DFT results

Formula; Space group; Case; Functional; Result
Bi24V2O41; P222; Ti on V's site; the study of a defect (r2SCAN, against HSE06's band edges); defect's formation energy in mid-gap, under the growth that favours it 0.43 eV
Pd6Au5Bi intermetallic; Immm; (123) facet; RPBE; surface energy 0.74 J/m2